Compound & Symmetry & Case & Theory & Calculated band gap [eV] \\
\hline
I$_{3}$Li$_{7}$O$_{2}$ & I4/mmm & - & LDA & 4.09 \\
CdMgSe$_{2}$ & P$\bar{4}$m2 & in the MgCdS$_{2}$ lattice & HSE06 & 2.81 \\
PSbSiZn & Cc & (001) in-plane biaxial strain of +1.5%, no out-of-plane cell relaxation & HISS+SOC & 1.59 \\
Lu$_{2}$Nb$_{2}$O$_{5}$S$_{3}$ & P1 & - & DD-RSH-CAM & 2.74 \\
lanthanum monogermanide & Pnma & in the ZrGe lattice & r2SCAN & 0.00 \\
S$_{5}$SeW$_{3}$ & P3m1 & - & r²SCAN+D3(BJ) & 0.90 \\
D0c AlPt$_{3}$ & - & - & HISS & 0.00 \\
AgAuI2 & P63/mmc & on the lattice of KAuI2 & HSE06 & 2.23 \\